Simulation summary

| Formula | System | Theory | Remark | Initial-state contribution to the In 1s binding energy shift from the average over In atoms in the defect-free film [eV] | In 1s binding energy shift in the initial-state approximation, relative to the same atom without the defect [eV] |
|---|---|---|---|---|---|
| a-In-Zn-O (cation ratio In:Zn = 2:1) | In atom (neighbours O at 2.06, 2.12, 2.16, 2.29 and 2.38 Å; H at 1.87 Å; nearest metal In at 3.23 Å; 1.87 Å from the defect) at an O vacancy holding one H (charge +1; as H on metal; the missing O was bonded to 4 In; nearest metals In at 1.9 Å, In at 2.1 Å, In at 2.4 Å, In at 2.6 Å and In at 3.3 Å) | DFT-r2SCAN | not checked against measurements; a learned potential made the glass; without the cell's charged background, about 0.2 eV higher per unit of positive charge; with the core hole its sign may differ | -0.24 | 0.42 |
| amorphous InGaZnO_x (In/Ga/Zn molar ratio 2/3/1) | In atom (bonded to 6 O; 3.67 Å from the defect) at an O vacancy holding two H (charge 0; as two H on metals; the missing O was bonded to 1 In and 2 Ga; nearest metals In at 1.9 Å, Ga at 2.0 Å, Ga at 2.5 Å, Ga at 3.2 Å and Ga at 3.6 Å) | DFT-r2SCAN | not checked against measurements; a learned potential made the glass; includes a lasting rearrangement of the glass; with the core hole its sign may differ | 0.23 | -0.44 |
| amorphous In-Ga-Zn oxide (In:Ga:Zn = 5:1:3) | In atom (bonded to 6 O; 3.01 Å from the defect) at an O vacancy with one H 2.5 Å away (charge -1; as H on metal; the missing O was bonded to 3 In and 1 Zn; the metals nearest to the vacant site are In at 1.6 Å, In at 1.8 Å, Zn at 2.7 Å, In at 2.7 Å and In at 3.3 Å) | DFT-r2SCAN | not checked against measurements; a learned potential made the glass; metals trap two of the electrons, and in HSE06 such forms are almost never as stable as charge +1; without the cell's charged background, about 0.2 eV higher per unit of positive charge; with the core hole its sign may differ | -0.20 | 0.03 |
| amorphous InGaZnO_x (In/Ga/Zn molar ratio 3/2/1) | In atom (bonded to 5 O; 3.89 Å from the defect) at an O vacancy holding two H (charge 0; as two H on metals; the missing O was bonded to 2 In, 1 Ga and 1 Zn; nearest metals Zn at 1.7 Å, Ga at 2.0 Å, In at 2.8 Å, In at 2.8 Å and In at 3.2 Å) | DFT-r2SCAN | not checked against measurements; a learned potential made the glass; includes a lasting rearrangement of the glass; with the core hole its sign may differ | -0.08 | -0.09 |
| amorphous In-Ga oxide (In:Ga = 1:5) | In atom (bonded to 6 O; 2.94 Å from the defect) at interstitial H (charge +1; as a hydroxyl; nearest metals Ga at 2.3 Å, In at 2.6 Å, Ga at 2.7 Å, In at 2.9 Å and In at 2.9 Å) | DFT-r2SCAN | not checked against measurements; a learned potential made the glass; without the cell's charged background, about 0.2 eV higher per unit of positive charge; with the core hole its sign may differ | 0.52 | 0.37 |
| a-In-Zn-O (cation ratio In:Zn = 1:2) | In atom (bonded to 5 O; to 6 O without the defect; 3.86 Å from the defect) at interstitial H (charge -1; as a hydroxyl; nearest metals Zn at 2.4 Å, Zn at 2.5 Å, In at 2.9 Å, Zn at 3.0 Å and In at 3.1 Å) | DFT-r2SCAN | not checked against measurements; a learned potential made the glass; it may ionize in a larger cell; metals trap two of the electrons, and in HSE06 such forms are almost never as stable as charge +1; includes a lasting rearrangement of the glass; without the cell's charged background, about 0.2 eV higher per unit of positive charge; with the core hole its sign may differ | -0.26 | -0.13 |
| a-In-Ga-O (cation ratio In:Ga = 3:1) | In atom (with a share of the trapped electrons; neighbours O at 2.11, 2.13, 2.16 and 2.40 Å; nearest metal In at 2.86 Å; 1.75 Å from the defect) at an O vacancy with one H 3.2 Å away (charge -1; as H on metal; the missing O was bonded to 4 In; the metals nearest to the vacant site are In at 1.8 Å, In at 1.8 Å, In at 2.4 Å, In at 3.8 Å and In at 3.8 Å) | DFT-r2SCAN | not checked against measurements; a learned potential made the glass; metals trap two of the electrons, and in HSE06 such forms are almost never as stable as charge +1; without the cell's charged background, about 0.2 eV higher per unit of positive charge; with the core hole its sign may differ | -0.16 | 0.43 |
| amorphous In-Ga-Zn oxide (In:Ga:Zn = 2:1:1) | In atom (bonded to 6 O; 2.68 Å from the defect) at an O vacancy holding two H (charge +2; as one H on metal and a hydroxyl; the missing O was bonded to 1 In, 2 Ga and 1 Zn; nearest metals Ga at 1.7 Å, Zn at 2.0 Å, In at 2.2 Å, Ga at 2.9 Å and In at 3.8 Å) | DFT-r2SCAN | not checked against measurements; a learned potential made the glass; without the cell's charged background, about 0.2 eV higher per unit of positive charge; with the core hole its sign may differ | 0.32 | 0.02 |
| amorphous InGaZnO_x (In/Ga/Zn molar ratio 1/1/2) | In atom (bonded to 6 O; 3.02 Å from the defect) at interstitial H (charge -1; as H on metal; nearest metals Zn at 1.8 Å, Zn at 1.8 Å, Zn at 2.5 Å, Zn at 2.7 Å and In at 3.0 Å) | DFT-r2SCAN | not checked against measurements; a learned potential made the glass; usually not the lowest form at this charge; without the cell's charged background, about 0.2 eV higher per unit of positive charge; with the core hole its sign may differ | 0.16 | -0.01 |
| amorphous InGaZnO_x (In/Ga/Zn molar ratio 10/1/1) | In atom (bonded to 6 O; 3.53 Å from the defect) at interstitial H (charge -1; as a hydroxyl; nearest metals Zn at 2.5 Å, In at 2.6 Å, In at 2.8 Å, In at 2.9 Å and In at 3.3 Å) | DFT-r2SCAN | not checked against measurements; a learned potential made the glass; it may ionize in a larger cell; metals trap two of the electrons, and in HSE06 such forms are almost never as stable as charge +1; without the cell's charged background, about 0.2 eV higher per unit of positive charge; with the core hole its sign may differ | -0.17 | -0.05 |
| amorphous InGaZnO_x (In/Ga/Zn molar ratio 1/4/1) | In atom (bonded to 6 O; 3.91 Å from the defect) at an O vacancy holding two H (charge 0; as two H on metals; the missing O was bonded to 2 Ga and 1 Zn; nearest metals Ga at 1.8 Å, Ga at 2.4 Å, Zn at 2.6 Å, Ga at 3.0 Å and Ga at 3.6 Å) | DFT-r2SCAN | not checked against measurements; a learned potential made the glass; includes a lasting rearrangement of the glass; with the core hole its sign may differ | -0.16 | -0.04 |
| amorphous In-Ga-Zn oxide (In:Ga:Zn = 3:1:1) | In atom (bonded to 6 O; 2.56 Å from the defect) at interstitial H (charge +1; as a hydroxyl; nearest metals Zn at 2.2 Å, In at 2.4 Å, In at 2.6 Å, Ga at 2.6 Å and In at 2.9 Å) | DFT-r2SCAN | not checked against measurements; a learned potential made the glass; without the cell's charged background, about 0.2 eV higher per unit of positive charge; with the core hole its sign may differ | 0.12 | 0.41 |
| In2O3 (amorphous) | In atom (bonded to 6 O; 2.65 Å from the defect) at interstitial H (charge +1; as a hydroxyl; nearest metals In at 2.5 Å, In at 2.6 Å, In at 2.6 Å, In at 3.0 Å and In at 3.4 Å) | DFT-r2SCAN | not checked against measurements; a learned potential made the glass; without the cell's charged background, about 0.2 eV higher per unit of positive charge; with the core hole its sign may differ | -0.27 | 0.44 |
| amorphous In-Ga oxide (In:Ga = 1:2) | In atom (bonded to 6 O; 3.96 Å from the defect) at an O vacancy holding one H (charge +1; as H on metal; the missing O was bonded to 3 Ga; nearest metals Ga at 1.9 Å, Ga at 2.3 Å, Ga at 2.7 Å, Ga at 2.9 Å and Ga at 2.9 Å) | DFT-r2SCAN | not checked against measurements; a learned potential made the glass; without the cell's charged background, about 0.2 eV higher per unit of positive charge; with the core hole its sign may differ | -0.57 | -0.04 |
| a-In-Ga-O (cation ratio In:Ga = 2:1) | In atom (bonded to 5 O; to 6 O without the defect; 3.01 Å from the defect) at interstitial H (charge +1; as a hydroxyl; nearest metals In at 2.3 Å, Ga at 2.4 Å, Ga at 2.7 Å, In at 3.0 Å and In at 3.2 Å) | DFT-r2SCAN | not checked against measurements; a learned potential made the glass; without the cell's charged background, about 0.2 eV higher per unit of positive charge; with the core hole its sign may differ | 0.60 | 0.16 |
| amorphous InGaZnO_x (In/Ga/Zn molar ratio 1/3/6) | In atom (bonded to 5 O; to 6 O without the defect; 2.46 Å from the defect) at an O vacancy holding one H (charge +1; as H on metal; the missing O was bonded to 3 In and 1 Zn; nearest metals In at 2.2 Å, In at 2.5 Å, Zn at 2.5 Å, In at 2.5 Å and In at 3.0 Å) | DFT-r2SCAN | not checked against measurements; a learned potential made the glass; without the cell's charged background, about 0.2 eV higher per unit of positive charge; with the core hole its sign may differ | 0.12 | 0.39 |